Calculated properties

DFT (r2SCAN) run on YHfGa6 (space group P4/mmm) finished: occupation n_4p per Ga atom = 2.0, centroid of the occupied Ga 4p PDOS (E_F = 0) = -3.87 eV
DFT (r2SCAN) run on RbNaBiF6 (space group P-31c) finished: occupation n_2p per F atom = 5.6, occupied F 2p band centre relative to the VBM = -3.26 eV
DFT (r2SCAN) run on Sc8RuGa2 (space group C2/m) finished: occupation n_4p per Ga atom = 2.9, centroid of the occupied Ga 4p PDOS (E_F = 0) = -2.09 eV
DFT (r2SCAN) run on LaPtAs (space group P63/mmc) finished: occupation n_4s per As atom = 1.5, centroid of the occupied As 4s PDOS (E_F = 0) = -11.76 eV, occupation n_4p per As atom = 3.7, centroid of the occupied As 4p PDOS (E_F = 0) = -3.69 eV
r2SCAN+U run on NiCrV4O12 (space group P1, triclinic) finished: occupation n_3d per Ni atom = 8.1, occupied Ni 3d band centre relative to the VBM = -4.41 eV, occupation n_3d per Cr atom = 4.0, occupied Cr 3d band centre relative to the VBM = -3.68 eV, occupation n_3d per V atom = 2.9, occupied V 3d band centre relative to the VBM = -5.47 eV
DFT (r2SCAN) run on AgMoO2(PO4) (space group P2_1/c, monoclinic) finished: occupation n_2p per O atom = 4.9, occupied O 2p band centre relative to the VBM = -3.44 eV
DFT (r2SCAN) run on Ba2In4Ga3Al (space group P-4m2, tetragonal) finished: occupation n_4s per Ga atom = 1.2, centroid of the occupied Ga 4s PDOS (E_F = 0) = -6.39 eV, occupation n_4p per Ga atom = 2.4, centroid of the occupied Ga 4p PDOS (E_F = 0) = -2.93 eV, occupation n_3p per Al atom = 2.1, centroid of the occupied Al 3p PDOS (E_F = 0) = -3.07 eV
DFT (r2SCAN) run on Mn2Pt9Bi (space group P4/mmm, tetragonal) finished: occupation n_3d per Mn atom = 5.5, centroid of the occupied Mn 3d PDOS (E_F = 0) = -2.85 eV, occupation n_5d per Pt atom = 9.0, centroid of the occupied Pt 5d PDOS (E_F = 0) = -3.33 eV, occupation n_6s per Bi atom = 1.8, centroid of the occupied Bi 6s PDOS (E_F = 0) = -11.27 eV
DFT (r2SCAN) run on TiV4W3 (space group P4/mmm, tetragonal) finished: occupation n_3d per Ti atom = 2.9, centroid of the occupied Ti 3d PDOS (E_F = 0) = -1.48 eV, occupation n_3d per V atom = 3.9, centroid of the occupied V 3d PDOS (E_F = 0) = -1.52 eV, occupation n_5d per W atom = 5.1, centroid of the occupied W 5d PDOS (E_F = 0) = -2.14 eV
r2SCAN+rVV10 run on GdBr3·6H2O (space group P2/c, monoclinic) finished: occupation n_5d per Gd atom = 1.2, occupied Gd 5d band centre relative to the VBM = -3.16 eV, occupation n_4f per Gd atom = 7.0, occupied Gd 4f band centre relative to the VBM = -2.83 eV, occupation n_2p per O atom = 5.0, occupied O 2p band centre relative to the VBM = -4.21 eV
r2SCAN+U run on Eu2Cr2O7 (space group C2/m) finished: occupation n_5d per Eu atom = 1.0, centroid of the occupied Eu 5d PDOS (E_F = 0) = -4.45 eV, occupation n_4f per Eu atom = 6.4, centroid of the occupied Eu 4f PDOS (E_F = 0) = -0.79 eV, occupation n_3d per Cr atom = 3.9, centroid of the occupied Cr 3d PDOS (E_F = 0) = -4.45 eV
r2SCAN+rVV10 run on RbPTeSe3 (space group C2/m, monoclinic) finished: occupation n_4p per Rb atom = 6.0, centroid of the occupied Rb 4p PDOS (E_F = 0) = -10.59 eV, occupation n_3p per P atom = 3.0, occupation n_5s per Te atom = 1.9, centroid of the occupied Te 5s PDOS (E_F = 0) = -10.63 eV, occupation n_5p per Te atom = 4.0
DFT (r2SCAN) run on Na2Os2O7 (space group Imma) finished: occupation n_5d per Os atom = 5.1, centroid of the occupied Os 5d PDOS (E_F = 0) = -5.48 eV, occupation n_2p per O atom = 4.8, centroid of the occupied O 2p PDOS (E_F = 0) = -4.38 eV
r2SCAN+rVV10 run on RbAgTe (space group Pmma) finished: occupation n_4p per Rb atom = 6.0, occupied Rb 4p band centre relative to the VBM = -11.42 eV, occupation n_4d per Ag atom = 9.9, occupied Ag 4d band centre relative to the VBM = -4.17 eV, occupation n_5s per Te atom = 1.8, occupied Te 5s band centre relative to the VBM = -10.40 eV
r2SCAN+rVV10 run on CaLa2SnN (space group P4/mmm, tetragonal) finished: occupation n_5p per Sn atom = 3.3, centroid of the occupied Sn 5p PDOS (E_F = 0) = -2.05 eV, occupation n_2p per N atom = 4.1, centroid of the occupied N 2p PDOS (E_F = 0) = -3.24 eV
DFT (r2SCAN) run on BaCdV2O7 (space group Pnma) finished: occupation n_5p per Ba atom = 5.9, occupied Ba 5p band centre relative to the VBM = -9.88 eV, occupation n_4d per Cd atom = 9.9, occupied Cd 4d band centre relative to the VBM = -6.15 eV, occupation n_3d per V atom = 3.0, occupied V 3d band centre relative to the VBM = -2.92 eV
DFT (r2SCAN) run on K3Nb3Si2O13 (space group P-62c, hexagonal) finished: occupation n_2p per O atom = 5.0, occupied O 2p band centre relative to the VBM = -2.46 eV
DFT (r2SCAN) run on Sr2LaZn6 (space group P6/mmm) finished: occupation n_5d per La atom = 2.8, centroid of the occupied La 5d PDOS (E_F = 0) = -1.73 eV, occupation n_4f per La atom = 0.2, centroid of the occupied La 4f PDOS (E_F = 0) = -1.07 eV, occupation n_3d per Zn atom = 10, centroid of the occupied Zn 3d PDOS (E_F = 0) = -7.33 eV
DFT (r2SCAN) run on K2Ge4O7 (space group P-3m1, trigonal) finished: occupation n_3p per K atom = 6.0, occupied K 3p band centre relative to the VBM = -12.46 eV, occupation n_4s per Ge atom = 1.0, occupied Ge 4s band centre relative to the VBM = -5.60 eV, occupation n_4p per Ge atom = 1.2, occupied Ge 4p band centre relative to the VBM = -3.86 eV
DFT (r2SCAN) run on Hf3Co2Au (space group P4/mmm, tetragonal) finished: occupation n_5d per Hf atom = 3.2, centroid of the occupied Hf 5d PDOS (E_F = 0) = -2.61 eV, occupation n_3d per Co atom = 7.7, centroid of the occupied Co 3d PDOS (E_F = 0) = -2.66 eV, occupation n_5d per Au atom = 9.5, centroid of the occupied Au 5d PDOS (E_F = 0) = -5.54 eV
r2SCAN+U run on Ba3PbFe2O9 (space group P-3m1, trigonal) finished: occupation n_3d per Fe atom = 5.6, centroid of the occupied Fe 3d PDOS (E_F = 0) = -5.77 eV, occupation n_2p per O atom = 5.1, centroid of the occupied O 2p PDOS (E_F = 0) = -1.99 eV
DFT (r2SCAN) run on La3Zn8 (space group Immm) finished: occupation n_5d per La atom = 2.7, centroid of the occupied La 5d PDOS (E_F = 0) = -1.70 eV, occupation n_4f per La atom = 0.2, centroid of the occupied La 4f PDOS (E_F = 0) = -1.21 eV, occupation n_3d per Zn atom = 10, centroid of the occupied Zn 3d PDOS (E_F = 0) = -7.25 eV
DFT (r2SCAN) run on Zr12AgZn3 (space group P4/mmm, tetragonal) finished: occupation n_4d per Zr atom = 3.3, centroid of the occupied Zr 4d PDOS (E_F = 0) = -1.27 eV, occupation n_4d per Ag atom = 9.7, centroid of the occupied Ag 4d PDOS (E_F = 0) = -4.98 eV, occupation n_3d per Zn atom = 9.9, centroid of the occupied Zn 3d PDOS (E_F = 0) = -6.71 eV
r2SCAN+rVV10 run on C17H12N2O3 (space group Cc) finished: occupation n_2p per N atom = 3.5, occupied N 2p band centre relative to the VBM = -5.28 eV